Computed values

ωB97M-V//r2SCAN+rVV10 predicts that the reaction O-In(acac)2* + H2O → O-In(OH)(acac)* + Hacac (co-reactant's ligand exchange; following O-H* + In(acac)3 → O-In(acac)2* + Hacac; the grafted In is bonded to two O of the surface) on amorphous InGaZnO4 with 6.9×10¹⁴ OH/cm² (surface supercell of 1.16 nm²) (remark: r2SCAN+rVV10 missed its lab check on barriers; a higher saddle may lie on the way; one patch of a glass that a learned potential made) has a ΔE‡ (from the adsorbed state) of 1.04 eV, a relative energy of the transition state (zero = separated reactants) of 0.12 eV, a backward barrier from an intermediate of 0.12 eV and an Ea,overall incl. desorption (largest energy increase from any state to a later one) of 2.25 eV.
r2SCAN+rVV10 predicts that the etch step (*O)3Si(OH) + HF(g) → (*O)2SiF(OH) + *OH (HF breaking the Si-O back bond, with a neighbouring group of the surface as the proton's relay) on a-SiO2 with a free-OH surface coverage of 1.4 groups/nm² (reacting Si initially has O nearest neighbors at 1.62, 1.64, 1.64 and 1.66 Å and loses its bond to the one at 1.64 Å, 1.45 nm² cell) (remark: one patch of a glass that a learned potential made; one site of one small amorphous model; the surface is metastable, as it has a lower form) has a highest occupied level of the slab relative to the vacuum level before reaction of -8.00 eV and a vacuum-referenced lowest unoccupied eigenvalue of the slab prior to the step of -2.21 eV.